* a 6-layer stack of BN in Ab Bc Ca Ab Ca Bc stacking, sites lettered from the bottom, anions in capitals: rev-vdW-DF2 with spin-orbit coupling (remark: not checked against measurements) mean electrostatic potential at layer 2's atoms minus layer 1's (from the bottom) 163.0 mV, mean electrostatic potential at layer 3's atoms minus layer 2's (from the bottom) 143.3 mV, mean electrostatic potential at layer 4's atoms minus layer 3's (from the bottom) 136.0 mV, mean electrostatic potential at layer 5's atoms minus layer 4's (from the bottom) -137.4 mV, mean electrostatic potential at layer 6's atoms minus layer 5's (from the bottom) -163.0 mV
* 5-layer stack of H-MoTe2 in AbA CaC AbA BcB CaC stacking, registry given bottom first, anions in caps: r2SCAN+rVV10 (remark: not checked against measurements) mean electrostatic potential at layer 2's atoms minus layer 1's (from the bottom) 55.6 mV, electron transfer upward from layer 1 to layer 2 -1.66 ×10¹² cm⁻², mean electrostatic potential at layer 3's atoms minus layer 2's (from the bottom) -51.3 mV, electron transfer upward from layer 2 to layer 3 1.60 ×10¹² cm⁻², mean electrostatic potential at layer 4's atoms minus layer 3's (from the bottom) -54.3 mV, electron transfer upward from layer 3 to layer 4 1.59 ×10¹² cm⁻²
* 5-layer stack of InSe in AbbA BccB CaaC BccB AbbA stacking, registry given bottom first, anions in caps: DFT-LDA (remark: not checked against measurements) mean electrostatic potential at layer 2's atoms minus layer 1's (from the bottom) 6.2 mV, mean electrostatic potential at layer 3's atoms minus layer 2's (from the bottom) -13.3 mV, mean electrostatic potential at layer 4's atoms minus layer 3's (from the bottom) 13.3 mV, mean electrostatic potential at layer 5's atoms minus layer 4's (from the bottom) -6.2 mV
* 4-layer GaS with AbbA BccB CbbC AccA stacking, registry given bottom first, anions in caps: r2SCAN+rVV10 (remark: not checked against measurements) mean electrostatic potential at layer 2's atoms minus layer 1's (from the bottom) -4.1 mV, electron transfer upward from layer 1 to layer 2 0.49 ×10¹² cm⁻², mean electrostatic potential at layer 3's atoms minus layer 2's (from the bottom) 0.0 mV, electron transfer upward from layer 2 to layer 3 0.00 ×10¹² cm⁻², mean electrostatic potential at layer 4's atoms minus layer 3's (from the bottom) 4.1 mV, electron transfer upward from layer 3 to layer 4 -0.49 ×10¹² cm⁻²